Simulation summary

Within CCSD(T)//ωB97X-D3(BJ), the gas-phase ion-pair formation e⁻ + Ge(OH) → Ge⁺ + OH⁻ + e⁻ (remark: not checked against measurements) is found to have a minimum energy thermochemically required for the reaction at 0 K of 10.22 eV. Within PBE0-D3(BJ)//ωB97X-D3(BJ), the gas-phase dissociative electron attachment e⁻ + SiH2F(NsBu2) → SiHF(NsBu2)⁻ + H (remark: not checked against measurements) is found to have a minimum energy thermochemically required for the reaction at 0 K of 2.49 eV. Within B2GP-PLYP-D3(BJ)//ωB97X-D3(BJ), the SiF(NiPr2)⁻ + F dissociation channel of electron attachment to an isolated SiF2(NiPr2) molecule (remark: not checked against measurements) is found to have a minimum energy thermochemically required for the reaction at 0 K of 4.80 eV. the TeH⁻ + I dissociation channel of electron attachment to an isolated TeHI molecule was studied in B2GP-PLYP-D3(BJ)//ωB97X-D3(BJ) (remark: not checked against measurements), where its minimum energy thermochemically required for the reaction at 0 K equals -0.38 eV. Within r²SCAN-D4//ωB97X-D3(BJ), the gas-phase dissociative electron attachment e⁻ + HfCl3(acac) → HfCl3⁻ + acac (acac: acetylacetonato) (remark: not checked against measurements) is found to have a minimum energy thermochemically required for the reaction at 0 K of 4.40 eV. the gas-phase ion-pair formation e⁻ + Ti(NH2)2(NMe2)2 → Ti(NH2)2(NMe2)⁺ + NMe2⁻ + e⁻ was studied in ωB97M-V//ωB97X-D3(BJ) (remark: not checked against measurements), where its minimum energy thermochemically required for the reaction at 0 K equals 8.79 eV. the gas-phase ion-pair dissociation e⁻ + SiHFCl2 → SiFCl2⁺ + H⁻ + e⁻ was studied in CCSD(T)//ωB97X-D3(BJ) (remark: not checked against measurements), where its minimum energy thermochemically required for the reaction at 0 K equals 11.45 eV. the AsH(OH)⁻ + H dissociation channel of electron attachment to an isolated AsH2(OH) molecule was studied in CCSD(T)//ωB97X-D3(BJ) (remark: not checked against measurements), where its minimum energy thermochemically required for the reaction at 0 K equals 1.97 eV. Within ωB97M-V//ωB97X-D3(BJ), the gas-phase ion-pair formation e⁻ + GeMe3(iPr) → GeMe3⁻ + iPr⁺ + e⁻ (remark: not checked against measurements) is found to have a minimum energy thermochemically required for the reaction at 0 K of 9.16 eV. the gas-phase dissociative electron attachment e⁻ + Rh(EtCp)(CO) → Rh(CO)⁻ + EtCp was studied in r²SCAN-D4//ωB97X-D3(BJ) (remark: not checked against measurements; a ground state's spin is unsure), where its minimum energy thermochemically required for the reaction at 0 K equals 1.65 eV. Within CCSD(T)//ωB97X-D3(BJ), the gas-phase dissociative ionization e⁻ + GaMe(nBu) → GaMe⁺ + nBu + 2 e⁻ (remark: not checked against measurements) is found to have a minimum energy thermochemically required for the reaction at 0 K of 9.12 eV. Within CCSD(T)//ωB97X-D3(BJ), the gas-phase dissociative electron attachment e⁻ + GeEtCl2 → GeCl2⁻ + C2H5 (remark: not checked against measurements) is found to have a minimum energy thermochemically required for the reaction at 0 K of -0.25 eV. Within CCSD(T)//ωB97X-D3(BJ), the EI fragmentation VH + e⁻ → H⁺ + V + 2e⁻ in the gas phase (remark: not checked against measurements; a ground state's spin is unsure) is found to have a minimum energy thermochemically required for the reaction at 0 K of 15.95 eV. Within B2GP-PLYP-D3(BJ)//ωB97X-D3(BJ), dissociative electron ionisation of isolated RuO(OH)2 (products: RuO(OH), OH⁺, 2 e⁻) (remark: not checked against measurements; a ground state's spin is unsure) is found to have a minimum energy thermochemically required for the reaction at 0 K of 16.30 eV. the gas-phase dissociative electron attachment e⁻ + 4-NCC6H4NH2 → C7H5N2 (SMILES N#Cc1ccc([NH])cc1) + H⁻ (parent molecule: 4-aminobenzonitrile) was studied in B2GP-PLYP-D3(BJ)//ωB97X-D3(BJ) (remark: not checked against measurements; spin-contaminated), where its minimum energy thermochemically required for the reaction at 0 K equals 3.61 eV. Within ωB97M-V//ωB97X-D3(BJ), the gas-phase dissociative ionization e⁻ + SnCpCl3 → SnCpCl2 + Cl⁺ + 2 e⁻ (remark: not checked against measurements) is found to have a minimum energy thermochemically required for the reaction at 0 K of 16.64 eV. the gas-phase dissociative electron attachment e⁻ + Si(CF3) → Si + CF3⁻ was studied in r²SCAN-D4//ωB97X-D3(BJ) (remark: not checked against measurements), where its minimum energy thermochemically required for the reaction at 0 K equals 1.15 eV. the gas-phase ion-pair dissociation e⁻ + AlCl(OH2) → Al(OH2)⁺ + Cl⁻ + e⁻ was studied in CCSD(T)//ωB97X-D3(BJ) (remark: not checked against measurements), where its minimum energy thermochemically required for the reaction at 0 K equals 6.70 eV. Within r²SCAN-D4//ωB97X-D3(BJ), the process CF2ClCF2Cl(g) + e⁻ → CF2ClCF2(g) + Cl⁺(g) + 2e⁻ (parent molecule: 1,2-dichlorotetrafluoroethane) is found to have a minimum energy thermochemically required for the reaction at 0 K of 16.46 eV. the gas-phase dissociative electron attachment e⁻ + B(OMe) → B + OCH3⁻ was studied in B2GP-PLYP-D3(BJ)//ωB97X-D3(BJ) (remark: not checked against measurements), where its minimum energy thermochemically required for the reaction at 0 K equals 4.72 eV. the gas-phase dissociative electron attachment e⁻ + SiPhCl3 → SiCl3⁻ + Ph was studied in ωB97M-V//ωB97X-D3(BJ) (remark: not checked against measurements), where its minimum energy thermochemically required for the reaction at 0 K equals 1.42 eV. the gas-phase dissociative ionization e⁻ + 4-MeC6H4NH2 → C6H6N⁺ (SMILES Nc1cc[c]cc1) + CH3 + 2 e⁻ (parent molecule: 4-methylaniline) was studied in r²SCAN-D4//ωB97X-D3(BJ), where its minimum energy thermochemically required for the reaction at 0 K equals 11.53 eV. Within r²SCAN-D4//ωB97X-D3(BJ), the gas-phase ion-pair formation e⁻ + GeHEt → GeEt⁺ + H⁻ + e⁻ (remark: not checked against measurements) is found to have a minimum energy thermochemically required for the reaction at 0 K of 9.05 eV. e + CdCl2 → Cl + CdCl+ + 2e (dissociative ionization, gas phase) was studied in ωB97M-V//ωB97X-D3(BJ) (remark: not checked against measurements), where its minimum energy thermochemically required for the reaction at 0 K equals 12.50 eV. CN⁻ formation from CH2FCN by gas-phase DEA with loss of neutral CH2F (parent molecule: fluoroacetonitrile) was studied in CCSD(T)//ωB97X-D3(BJ) (remark: not checked against measurements), where its minimum energy thermochemically required for the reaction at 0 K equals 1.06 eV. the gas-phase dissociative electron attachment e⁻ + ZnEtF → ZnEt + F⁻ was studied in ωB97M-V//ωB97X-D3(BJ) (remark: not checked against measurements), where its minimum energy thermochemically required for the reaction at 0 K equals 2.15 eV. e + SiHFClBr → Br + SiHFCl+ + 2e (dissociative ionization, gas phase) was studied in PBE0-D3(BJ)//ωB97X-D3(BJ) (remark: not checked against measurements), where its minimum energy thermochemically required for the reaction at 0 K equals 12.17 eV. Within r²SCAN-D4//ωB97X-D3(BJ), the gas-phase dissociative ionization e⁻ + Mn(iPr-amd) → Mn⁺ + iPr-amd + 2 e⁻ (iPr-amd: N,N'-diisopropylacetamidinato) (remark: not checked against measurements) is found to have a minimum energy thermochemically required for the reaction at 0 K of 10.11 eV. Within B2GP-PLYP-D3(BJ)//ωB97X-D3(BJ), NO⁻ formation from Fe(CO)2(NO) by gas-phase DEA with loss of neutral Fe(CO)2 (remark: not checked against measurements; the double hybrid and the other functionals disagree; spin-contaminated) is found to have a minimum energy thermochemically required for the reaction at 0 K of 0.96 eV. Within r²SCAN-D4//ωB97X-D3(BJ), the process RuOBr2(g) + e⁻ → RuOBr(g) + Br⁺(g) + 2e⁻ (remark: not checked against measurements; a ground state's spin is unsure) is found to have a minimum energy thermochemically required for the reaction at 0 K of 14.95 eV. e + MoClBr2 → Br + MoClBr+ + 2e (dissociative ionization, gas phase) was studied in B2GP-PLYP-D3(BJ)//ωB97X-D3(BJ) (remark: not checked against measurements), where its minimum energy thermochemically required for the reaction at 0 K equals 11.86 eV. Within ωB97M-V//ωB97X-D3(BJ), the AlBr3-loss channel in gas-phase electron ionization of (AlBr3)2 yielding AlBr3⁺ and 2 electrons (remark: not checked against measurements) is found to have a minimum energy thermochemically required for the reaction at 0 K of 11.67 eV.